Relaxed structures from a DFT study of interstitial H near the interface of HfO2 on GaN(0001)

They can include metastable forms and reference structures, such as a clean host or a free molecule. Learned potentials proposed many of the starting structures, and made any amorphous part.

A periodic cell (Ga75H5Hf36N75O73, charge -1), relaxed in r2SCAN:
264
Lattice="11.4785 0 0 -0.4415 11.47 0 0.3635 -0.1144 23.3649" pbc="T T T"
N 6.712 0.387 0.081
N 8.957 2.581 0.08
N 5.781 3.31 0.079
N 2.569 3.919 0.13
N 10.982 4.705 0.143
N 4.904 6.321 0.083
N 1.833 7.012 0.065
N 10.245 7.851 0.094
N 4.217 9.256 0.146
N 0.557 1.547 0.188
N 6.996 8.604 0.196
N 0.936 10.213 0.172
N 3.675 0.889 0.31
N 8.009 5.604 0.262
N 9.311 10.903 0.327
Ga 4.373 4.518 0.699
Ga 0.564 8.42 0.704
Ga 8.807 9.055 0.704
Ga 8.474 0.822 0.766
Ga 10.745 2.884 0.806
Ga 7.544 3.752 0.766
Ga 1.277 5.256 0.753
Ga 9.835 6.09 0.81
Ga 3.543 7.566 0.83
Ga 5.823 10.05 0.812
Ga 5.36 1.552 0.876
Ga 2.26 2.103 0.88
Ga 6.623 6.834 0.92
Ga -0.341 11.341 0.993
H 2.644 10.697 1.893
N 8.454 0.746 2.747
N 7.571 3.796 2.748
N 4.441 4.551 2.71
N 1.355 5.306 2.739
N 0.503 8.365 2.721
N 8.872 9.118 2.721
N 5.369 1.519 2.817
N 2.26 2.233 2.83
N 10.674 2.988 2.786
N 9.769 6.082 2.772
N 6.657 6.834 2.834
N 3.57 7.601 2.779
N 5.81 9.954 2.781
N 2.701 10.67 2.912
N 11.08 11.403 2.905
Ga 6.703 0.25 3.421
Ga 3.609 1.008 3.447
Ga 8.898 2.517 3.399
Ga 5.795 3.318 3.384
Ga 2.686 4.043 3.377
Ga 11.084 4.788 3.393
Ga 8.013 5.57 3.415
Ga 4.879 6.314 3.405
Ga 1.794 7.085 3.388
Ga 10.211 7.873 3.376
Ga 7.121 8.645 3.393
Ga 4.063 9.377 3.391
Ga 9.288 10.896 3.408
Ga 0.495 1.731 3.462
Ga 0.918 10.109 3.453
N 5.8 3.299 5.347
N 6.695 0.224 5.37
N 3.596 0.984 5.388
N 0.491 1.75 5.41
N 8.894 2.515 5.371
N 2.698 4.053 5.352
N 11.087 4.808 5.369
N 8.007 5.581 5.374
N 4.902 6.343 5.362
N 1.809 7.099 5.361
N 10.207 7.872 5.356
N 7.123 8.634 5.36
N 4.038 9.389 5.355
N 0.938 10.142 5.403
N 9.313 10.912 5.371
Ga 8.455 0.726 6.011
Ga 5.373 1.503 5.974
Ga 2.266 2.265 5.99
Ga 10.653 3.035 6.028
Ga 7.569 3.795 5.99
Ga 4.467 4.561 5.982
Ga 1.372 5.32 6.003
Ga 9.774 6.092 6.008
Ga 6.67 6.857 5.998
Ga 3.576 7.614 5.997
Ga 0.485 8.361 6.024
Ga 8.882 9.135 6.021
Ga 5.801 9.905 5.996
Ga 2.714 10.659 6
Ga 11.08 11.427 6.002
N 5.383 1.489 7.914
N 2.273 2.267 7.936
N 7.58 3.794 7.946
N 4.482 4.566 7.931
N 5.797 9.903 7.949
N 2.711 10.667 7.948
N 11.529 -0.024 7.957
N 8.463 0.717 7.967
N 10.666 3.045 8.006
N 1.376 5.328 7.977
N 9.771 6.095 7.978
N 6.67 6.866 7.965
N 3.574 7.618 7.963
N 0.48 8.371 7.985
N 8.887 9.146 7.984
Ga 3.614 0.995 8.534
Ga 5.801 3.272 8.534
Ga 6.688 0.208 8.584
Ga 0.524 1.745 8.597
Ga 8.887 2.501 8.581
Ga 2.723 4.047 8.555
Ga 11.092 4.843 8.645
Ga 7.997 5.59 8.587
Ga 4.901 6.348 8.599
Ga 1.815 7.113 8.618
Ga 7.12 8.653 8.636
Ga 4.039 9.401 8.599
Ga 0.933 10.174 8.57
Ga 9.347 10.92 8.643
Ga 10.19 7.873 8.656
N 6.699 0.199 10.527
N 3.64 1.006 10.456
N 8.89 2.484 10.55
N 5.809 3.256 10.46
N 2.76 4.04 10.492
N 7.975 5.587 10.539
N 0.929 10.194 10.505
N 0.558 1.761 10.568
N 4.876 6.354 10.567
N 1.797 7.117 10.602
N 10.182 7.878 10.619
N 7.113 8.675 10.589
N 4.027 9.414 10.554
N 9.374 10.93 10.607
N 11.104 4.86 10.661
Ga 2.364 2.264 11.125
Ga 10.67 3.029 11.075
Ga 7.544 3.781 11.055
Ga 4.523 4.528 11.136
Ga 0.466 8.447 11.14
Ga 2.703 10.717 11.085
Ga 8.44 0.672 11.166
Ga 5.393 1.49 11.153
Ga 1.47 5.282 11.165
Ga 6.663 6.893 11.158
Ga 3.565 7.656 11.207
Ga 11.574 -0.022 11.264
Ga 9.696 6.117 11.317
Ga 5.769 9.939 11.271
Ga 8.872 9.159 11.354
O 10.601 2.813 12.925
O 7.518 3.675 12.918
H 8.841 9.254 12.904
O 2.491 11.042 12.86
O 5.376 1.276 12.953
O 2.493 2.388 13.005
O 4.817 4.239 12.955
O 2.086 5.292 12.969
O 6.409 6.909 12.996
O 0.633 8.639 13.012
O 0.32 0.093 13.134
O 8.322 0.623 13.079
O 9.239 6.24 13.088
O 3.398 7.881 13.091
O 5.652 9.928 13.126
Hf 8.821 2.48 13.918
Hf 1.551 7.069 13.931
Hf 0.704 1.951 13.979
Hf 6.484 5.107 14.102
Hf 3.929 0.827 14.162
Hf 5.138 8.04 14.213
Hf 3.386 4.385 14.372
Hf 1.229 10.214 14.354
O 4.729 6.043 14.627
Hf 6.889 11.096 14.602
O 11.45 6 14.684
Hf 9.44 6.215 15.035
O 6.801 9.026 14.999
O 1.893 0.826 15.146
O 8.941 4.123 15.06
O 3.1 10.439 15.143
O 1.486 3.437 15.19
O 10.465 1.871 15.372
O 3.989 2.556 15.402
O 5.588 0.374 15.525
O 7.746 1.7 15.489
O 2.438 5.963 15.464
O 1.436 8.314 15.513
O 7.441 6.332 15.575
O 6.038 4.101 15.773
O -0.146 10.198 15.818
O 8.54 10.751 15.866
O 4.281 8.375 16.146
O 9.701 7.968 16.232
Hf 0.713 4.974 16.338
Hf 10.705 0.206 16.689
Hf 6.017 2.211 16.702
Hf 7.844 8.878 16.675
Hf 4.207 10.389 16.849
Hf 9.39 3.17 16.922
O 10.005 5.28 16.853
Hf 2.525 2.227 16.983
Hf 2.975 7.15 17.107
Hf 0.015 8.627 17.215
O 6.225 10.152 17.177
O 2.447 4.347 17.337
O 4.667 5.867 17.321
Hf 6.685 5.464 17.432
O 0.848 1.237 17.532
O 0.722 6.611 17.543
O 3.6 0.568 17.553
O 7.549 3.449 17.576
O 11.403 3.646 17.646
O 6.939 7.504 17.907
O 9.809 1.467 18.041
O 4.452 2.837 18.043
O 2.042 8.907 17.957
O 10.638 10.238 18.205
O 6.122 0.941 18.344
O 8.212 9.612 18.666
Hf 3.843 4.693 18.798
O 8.446 5.783 18.813
Hf 10.428 5.616 18.883
O 4.372 9.951 18.882
O 3.067 6.624 19.098
O 10.367 7.66 19.124
Hf 11.575 2.267 19.213
Hf 6.373 10.6 19.19
O 2.232 2.696 19.305
O 5.879 4.849 19.251
Hf 4.233 1.169 19.562
O 10.081 3.706 19.65
Hf 7.979 7.599 19.694
O 2.084 11.127 19.833
Hf 2.761 9.275 19.867
Hf 9.643 10.528 19.965
O 11.313 0.631 20.346
O 8.313 0.191 20.437
O 6.464 8.918 20.41
O 5.655 0.089 20.747
O 5.513 2.536 20.674
O 1.347 5.114 20.657
O 1.325 7.943 20.751
O 3.897 4.716 20.962
O 9.052 8.789 21.03
O 10.089 5.905 21.072
O 6.945 6.446 21.144
O 3.999 8.001 21.073
Hf 6.157 4.414 21.166
Hf 2.625 6.491 21.248
O 11.221 9.893 21.17
O 0.243 2.886 21.301
O 7.927 3.423 21.277
Hf 10.838 7.867 21.307
O 2.975 1.532 21.374
Hf 7.034 1.359 21.505
Hf 2.188 3.378 21.45
Hf 1.504 -0.038 21.625
Hf 10.005 3.918 21.675
Hf 5.791 7.979 21.998
H 8.271 5.728 22.635
H 4.026 1.128 22.709
H 9.807 10.808 22.684
Ga 3.224 10.288 22.794

A periodic cell (Ga75H5Hf36N75O73, charge +1), relaxed in r2SCAN:
264
Lattice="11.4785 0 0 -0.4415 11.47 0 0.3635 -0.1144 23.3649" pbc="T T T"
N 1.045 10.302 0.05
N 6.737 0.422 0.076
N 8.967 2.605 0.082
N 5.795 3.386 0.075
N 2.582 3.977 0.102
N 4.921 6.38 0.112
N 1.897 7.005 0.07
N 10.313 7.89 0.096
N 0.58 1.596 0.18
N 10.995 4.733 0.151
N 7.024 8.636 0.209
N 4.186 9.35 0.207
N 8.039 5.648 0.272
N 9.347 10.92 0.326
N 3.695 0.998 0.361
Ga 0.688 8.458 0.461
Ga 4.384 4.572 0.707
Ga 8.843 9.069 0.691
Ga 2.839 10.62 0.746
Ga 8.5 0.847 0.775
Ga 10.747 2.918 0.812
Ga 7.563 3.791 0.766
Ga 1.282 5.268 0.767
Ga 9.867 6.125 0.807
Ga 5.861 10.084 0.826
Ga 5.417 1.637 0.864
Ga 2.26 2.208 0.884
Ga 6.646 6.861 0.934
Ga 3.587 7.602 0.866
Ga -0.317 11.389 0.962
H 11.176 8.401 2.378
N 0.696 8.476 2.562
N 8.48 0.75 2.748
N 7.573 3.793 2.745
N 4.444 4.577 2.713
N 1.349 5.32 2.743
N 8.88 9.125 2.733
N 2.753 10.692 2.744
N 5.393 1.544 2.798
N 2.272 2.261 2.824
N 10.679 3.003 2.787
N 9.76 6.077 2.785
N 6.666 6.853 2.848
N 3.574 7.624 2.803
N 5.821 9.985 2.787
N -0.372 11.412 2.865
Ga 6.718 0.278 3.429
Ga 3.625 0.997 3.403
Ga 8.907 2.524 3.41
Ga 5.79 3.332 3.393
Ga 2.697 4.06 3.396
Ga 11.091 4.788 3.42
Ga 7.976 5.54 3.433
Ga 4.882 6.333 3.424
Ga 1.812 7.076 3.385
Ga 7.08 8.675 3.412
Ga 4.054 9.424 3.396
Ga 1.02 10.206 3.421
Ga 9.319 10.916 3.422
Ga 0.509 1.752 3.456
Ga 9.859 7.764 3.602
N 5.8 3.311 5.347
N 1.797 7.115 5.342
N 6.703 0.238 5.37
N 3.601 0.991 5.354
N 0.497 1.756 5.396
N 8.898 2.525 5.373
N 2.699 4.069 5.356
N 11.086 4.815 5.381
N 8.007 5.589 5.384
N 4.904 6.356 5.37
N 10.182 7.871 5.439
N 7.127 8.648 5.369
N 4.041 9.405 5.354
N 0.949 10.155 5.365
N 9.324 10.921 5.373
Ga 8.459 0.741 6.023
Ga 5.37 1.511 5.973
Ga 2.275 2.27 5.983
Ga 10.659 3.031 6.04
Ga 7.566 3.794 6.005
Ga 4.469 4.573 5.992
Ga 1.373 5.331 6.014
Ga 6.668 6.869 6.019
Ga 3.575 7.63 5.996
Ga 0.5 8.385 6.023
Ga 5.798 9.924 6.007
Ga 2.723 10.678 5.999
Ga 11.093 11.437 6.006
Ga 9.766 6.056 6.073
Ga 8.857 9.178 6.08
N 5.38 1.493 7.91
N 2.275 2.27 7.926
N 4.483 4.572 7.932
N 2.709 10.676 7.941
N 11.531 -0.019 7.955
N 8.464 0.722 7.972
N 10.667 3.044 8.01
N 7.58 3.797 7.951
N 1.374 5.334 7.977
N 9.768 6.093 8.009
N 6.67 6.875 7.975
N 3.568 7.626 7.956
N 0.476 8.381 7.973
N 8.881 9.16 8.012
N 5.796 9.911 7.953
Ga 3.614 1.002 8.539
Ga 5.799 3.273 8.537
Ga 6.686 0.216 8.593
Ga 0.531 1.749 8.604
Ga 8.888 2.503 8.594
Ga 2.724 4.048 8.552
Ga 7.986 5.59 8.605
Ga 4.895 6.355 8.6
Ga 1.812 7.12 8.617
Ga 4.036 9.409 8.599
Ga 0.935 10.182 8.573
Ga 11.095 4.838 8.66
Ga 10.189 7.881 8.665
Ga 7.111 8.662 8.658
Ga 9.35 10.935 8.663
N 6.695 0.202 10.535
N 3.638 1.008 10.46
N 5.808 3.256 10.459
N 2.76 4.038 10.486
N 7.969 5.585 10.546
N 0.929 10.196 10.504
N 0.561 1.763 10.575
N 8.888 2.482 10.562
N 4.872 6.357 10.565
N 1.791 7.118 10.596
N 10.179 7.88 10.619
N 7.108 8.68 10.604
N 4.024 9.416 10.551
N 9.373 10.935 10.621
N 11.101 4.855 10.664
Ga 2.367 2.267 11.133
Ga 10.669 3.026 11.085
Ga 7.54 3.78 11.061
Ga 4.522 4.529 11.127
Ga 1.466 5.278 11.149
Ga 0.461 8.449 11.134
Ga 2.702 10.719 11.084
Ga 8.434 0.669 11.182
Ga 5.391 1.495 11.16
Ga 6.66 6.894 11.156
Ga 3.56 7.658 11.197
Ga 11.576 -0.021 11.268
Ga 9.694 6.117 11.309
Ga 5.761 9.944 11.281
Ga 8.871 9.159 11.366
O 10.596 2.803 12.935
O 7.507 3.668 12.925
O 4.816 4.23 12.949
H 8.851 9.247 12.915
O 2.499 11.036 12.863
O 5.37 1.291 12.961
O 2.507 2.394 13.024
O 2.072 5.27 12.953
O 6.407 6.9 12.994
O 0.624 8.633 13.004
O 0.331 0.085 13.137
O 8.303 0.609 13.102
O 9.232 6.231 13.078
O 3.387 7.872 13.08
O 5.626 9.934 13.138
Hf 8.813 2.47 13.908
Hf 1.538 7.05 13.894
Hf 0.7 1.937 13.99
Hf 6.46 5.106 14.092
Hf 3.925 0.832 14.162
Hf 5.136 8.04 14.187
Hf 3.363 4.352 14.344
Hf 1.234 10.203 14.338
O 4.713 6.034 14.622
Hf 6.883 11.081 14.635
O 11.441 5.986 14.677
Hf 9.434 6.191 15.014
O 6.821 9.003 14.967
O 8.94 4.112 15.055
O 1.889 0.816 15.16
O 1.489 3.417 15.203
O 3.093 10.448 15.159
O 10.464 1.848 15.37
O 3.989 2.543 15.448
O 2.423 5.923 15.431
O 5.571 0.397 15.542
O 7.76 1.708 15.527
O 1.456 8.285 15.483
O 7.439 6.34 15.582
O 6.043 4.103 15.782
O -0.143 10.173 15.801
O 8.554 10.722 15.866
O 4.298 8.379 16.118
O 9.704 7.946 16.229
Hf 0.701 4.956 16.324
Hf 7.838 8.834 16.645
Hf 10.707 0.182 16.672
Hf 6.018 2.227 16.695
Hf 4.202 10.394 16.845
Hf 9.368 3.141 16.903
O 9.986 5.266 16.851
Hf 2.527 2.209 17.025
Hf 2.989 7.132 17.009
O 6.249 10.177 17.116
Hf 0.006 8.598 17.171
O 4.659 5.865 17.312
O 2.433 4.346 17.362
Hf 6.692 5.465 17.418
O 0.845 1.216 17.544
O 0.729 6.599 17.517
O 7.545 3.451 17.592
O 11.384 3.625 17.624
O 3.557 0.515 17.694
O 6.899 7.51 17.912
O 2.07 8.909 17.863
O 9.805 1.44 18.042
O 4.436 2.827 18.094
O 10.656 10.209 18.197
O 6.123 0.925 18.348
O 8.217 9.579 18.653
Hf 3.844 4.716 18.781
O 8.431 5.8 18.81
O 4.444 9.841 18.839
Hf 10.407 5.611 18.851
O 3.078 6.724 19.086
O 10.429 7.65 19.122
Hf 6.397 10.576 19.144
Hf 11.536 2.269 19.186
O 5.881 4.848 19.244
O 2.15 2.707 19.324
Hf 4.324 1.146 19.611
O 10.067 3.719 19.64
Hf 7.933 7.593 19.701
Hf 2.864 8.969 19.709
Hf 9.653 10.491 19.944
O 11.393 0.583 20.312
O 2.353 10.775 20.306
O 8.366 0.175 20.419
O 6.462 8.934 20.431
O 5.713 0.056 20.736
O 5.548 2.51 20.69
O 1.346 5.126 20.693
O 1.357 7.928 20.84
O 3.903 4.703 20.939
O 9.045 8.761 21.005
O 10.065 5.903 21.077
O 4.015 7.959 21.117
Hf 6.17 4.408 21.15
O 6.905 6.468 21.167
O 11.18 9.88 21.237
O 2.97 1.503 21.349
O 11.686 2.862 21.293
O 7.941 3.418 21.27
Hf 2.659 6.437 21.33
Hf 10.842 7.838 21.254
Hf 2.15 3.357 21.417
Hf 7.092 1.332 21.481
Hf 1.45 -0.014 21.585
Hf 9.994 3.927 21.663
Hf 5.798 8.032 22.037
H 8.295 5.767 22.644
H 4.005 0.99 22.707
H 9.811 10.801 22.678

A periodic cell (Ga75H5Hf36N75O73, charge +1), relaxed in r2SCAN:
264
Lattice="11.4785 0 0 -0.4415 11.47 0 0.3635 -0.1144 23.3649" pbc="T T T"
N 8.935 2.515 0.048
N 6.743 0.358 0.118
N 5.804 3.259 0.074
N 2.58 3.87 0.069
N 4.924 6.292 0.064
N 1.841 6.969 0.112
N 10.257 7.825 0.119
N 4.214 9.259 0.118
N 3.663 0.886 0.168
N 0.557 1.47 0.165
N 10.98 4.661 0.154
N 7.003 8.576 0.213
N 0.994 10.172 0.239
N 8.023 5.572 0.277
N 9.34 10.857 0.368
Ga 4.389 4.475 0.687
Ga 8.493 0.769 0.824
Ga 10.722 2.833 0.799
Ga 7.558 3.72 0.784
Ga 1.282 5.184 0.766
Ga 9.843 6.058 0.838
Ga 3.57 7.536 0.838
Ga 0.568 8.367 0.752
Ga 8.816 9.018 0.754
Ga 5.84 10.032 0.832
Ga 5.368 1.509 0.864
Ga 2.254 2.094 0.854
Ga 6.638 6.792 0.941
Ga -0.322 11.283 1.045
H 2.577 10.629 1.943
N 4.445 4.515 2.69
N 1.363 5.261 2.734
N 0.505 8.329 2.744
N 8.875 9.081 2.746
N 8.458 0.71 2.78
N 5.352 1.479 2.793
N 2.263 2.192 2.791
N 10.677 2.941 2.768
N 7.578 3.757 2.752
N 9.776 6.045 2.785
N 6.661 6.8 2.843
N 3.58 7.572 2.773
N 5.809 9.92 2.785
N -0.392 11.363 2.93
N 2.697 10.633 2.952
Ga 6.695 0.218 3.433
Ga 8.902 2.484 3.422
Ga 5.795 3.28 3.381
Ga 2.696 4.003 3.38
Ga 11.089 4.746 3.399
Ga 8.016 5.533 3.431
Ga 4.883 6.276 3.413
Ga 1.803 7.045 3.396
Ga 10.213 7.832 3.405
Ga 7.119 8.611 3.415
Ga 4.069 9.341 3.42
Ga 9.289 10.86 3.442
Ga 3.605 0.978 3.463
Ga 0.501 1.699 3.473
Ga 0.915 10.065 3.505
N 5.8 3.269 5.338
N 2.703 4.02 5.345
N 6.691 0.201 5.373
N 3.596 0.961 5.39
N 0.499 1.726 5.409
N 8.898 2.491 5.38
N 11.092 4.778 5.364
N 8.006 5.553 5.379
N 4.901 6.312 5.361
N 1.813 7.071 5.36
N 10.21 7.844 5.368
N 7.121 8.61 5.369
N 4.039 9.363 5.37
N 0.938 10.116 5.433
N 9.315 10.887 5.388
Ga 8.453 0.703 6.023
Ga 5.371 1.48 5.987
Ga 2.27 2.24 6.009
Ga 10.658 3.009 6.037
Ga 7.566 3.768 5.998
Ga 4.471 4.531 5.989
Ga 1.377 5.291 6.004
Ga 9.776 6.062 6.012
Ga 6.669 6.831 6.004
Ga 3.577 7.585 6.007
Ga 0.488 8.331 6.041
Ga 8.883 9.109 6.032
Ga 5.802 9.884 6.011
Ga 2.718 10.64 6.019
Ga 11.081 11.407 6.021
N 5.381 1.473 7.921
N 2.28 2.248 7.949
N 4.485 4.544 7.936
N 11.531 -0.034 7.966
N 8.461 0.702 7.974
N 10.669 3.028 8.005
N 7.573 3.775 7.951
N 1.379 5.311 7.972
N 9.771 6.079 7.973
N 6.666 6.85 7.963
N 3.574 7.6 7.966
N 0.482 8.359 7.994
N 8.886 9.131 7.984
N 5.797 9.89 7.957
N 2.716 10.662 7.961
Ga 6.685 0.198 8.593
Ga 3.624 0.984 8.568
Ga 0.528 1.734 8.605
Ga 8.889 2.488 8.58
Ga 5.799 3.248 8.553
Ga 2.723 4.032 8.559
Ga 11.092 4.83 8.636
Ga 7.995 5.575 8.578
Ga 4.9 6.33 8.6
Ga 1.814 7.098 8.618
Ga 7.122 8.636 8.631
Ga 4.036 9.386 8.597
Ga 0.938 10.166 8.574
Ga 9.348 10.904 8.642
Ga 10.188 7.859 8.651
N 6.699 0.194 10.536
N 3.658 1.005 10.5
N 8.893 2.484 10.549
N 5.805 3.229 10.485
N 2.754 4.037 10.496
N 7.972 5.583 10.527
N 4.018 9.406 10.548
N 0.936 10.203 10.509
N 0.564 1.765 10.574
N 11.1 4.859 10.644
N 4.873 6.342 10.571
N 1.789 7.117 10.602
N 10.178 7.878 10.608
N 7.115 8.663 10.581
N 9.379 10.921 10.602
Ga 7.543 3.782 11.039
Ga 8.451 0.668 11.144
Ga 2.368 2.265 11.138
Ga 10.673 3.032 11.065
Ga 4.519 4.514 11.133
Ga 1.457 5.28 11.149
Ga 6.663 6.886 11.147
Ga 0.456 8.455 11.117
Ga 2.706 10.712 11.104
Ga 5.411 1.468 11.228
Ga 3.56 7.649 11.192
Ga 5.767 9.922 11.23
Ga 11.572 -0.016 11.253
Ga 9.696 6.116 11.287
Ga 8.87 9.153 11.351
O 10.602 2.858 12.921
O 7.498 3.71 12.907
H 8.828 9.251 12.902
O 2.504 11.056 12.885
O 8.343 0.646 13.05
O 2.503 2.418 13.031
O 4.785 4.205 12.96
O 2.039 5.312 12.961
O 6.399 6.917 12.991
O 0.602 8.688 12.989
O 0.32 0.142 13.121
O 5.46 1.184 13.056
O 9.232 6.262 13.056
O 3.372 7.904 13.078
O 5.617 9.919 13.083
Hf 8.807 2.511 13.869
Hf 1.523 7.115 13.88
Hf 0.697 1.994 13.977
Hf 6.425 5.115 14.082
Hf 3.903 0.829 14.224
Hf 5.121 8.062 14.177
Hf 1.178 10.264 14.327
Hf 3.334 4.401 14.353
Hf 6.751 11.181 14.493
O 4.68 6.044 14.598
O 11.413 6.073 14.682
O 8.955 4.159 15.034
Hf 9.389 6.246 14.987
O 6.713 9.138 15.016
O 1.863 0.872 15.155
O 1.454 3.488 15.206
O 3.014 10.493 15.216
O 7.638 1.76 15.386
O 10.414 1.903 15.364
O 2.397 6.028 15.407
O 3.977 2.568 15.453
O 7.399 6.352 15.54
O 1.363 8.375 15.49
O 5.532 0.343 15.627
O 11.213 10.251 15.731
O 6.011 4.14 15.789
O 8.396 10.862 15.934
O 4.265 8.384 16.074
O 9.629 8.036 16.211
Hf 0.695 5.06 16.313
Hf 10.632 0.251 16.668
Hf 6.027 2.256 16.653
Hf 7.743 8.995 16.678
O 9.983 5.364 16.843
Hf 9.403 3.243 16.876
Hf 2.507 2.292 17.033
Hf 2.988 7.159 17.036
Hf 4.046 10.342 16.958
Hf 11.371 8.643 17.065
O 2.488 4.474 17.282
O 4.689 5.951 17.331
Hf 6.707 5.498 17.411
O 6.041 10.014 17.374
O 0.817 1.29 17.504
O 7.567 3.495 17.543
O 0.729 6.719 17.528
O 11.385 3.726 17.621
O 3.532 0.626 17.694
O 6.99 7.515 17.893
O 2.345 9.04 17.861
O 9.792 1.539 18.035
O 4.465 2.883 18.105
O 10.651 10.241 18.157
O 6.256 1.013 18.345
O 8.215 9.673 18.682
Hf 3.856 4.764 18.775
O 8.437 5.774 18.838
Hf 10.403 5.656 18.876
O 3.056 6.755 19.108
O 10.3 7.689 19.135
O 4.257 10.344 19.117
Hf 11.537 2.32 19.164
O 2.075 2.949 19.235
O 5.883 4.906 19.255
Hf 6.42 10.653 19.275
Hf 4.542 1.189 19.527
O 10.123 3.765 19.677
Hf 8.008 7.619 19.666
Hf 2.916 8.958 19.835
Hf 9.673 10.52 19.951
O 11.506 0.559 20.19
O 6.431 8.917 20.386
O 8.461 0.25 20.493
O 5.624 2.574 20.7
O 1.276 5.113 20.82
O 1.323 7.9 20.787
O 5.857 0.176 20.852
O 3.868 4.723 20.921
O 2.882 1.414 21.05
O 9.038 8.812 21.039
O 10.091 5.939 21.093
O 4.047 7.879 21.116
Hf 6.192 4.472 21.154
O 7 6.473 21.151
O 2.537 10.368 21.222
O 0.242 2.78 21.309
Hf 2.18 3.343 21.334
O 7.985 3.528 21.304
Hf 10.826 7.88 21.341
O 11.178 9.925 21.275
Hf 2.596 6.426 21.386
Hf 7.208 1.454 21.605
Hf 1.354 0.07 21.678
Hf 10.059 3.96 21.689
Hf 5.874 7.969 22.02
H 4.069 1.131 22.573
H 8.292 5.694 22.65
H 9.798 10.737 22.72
Ga 3.191 10.333 23.078
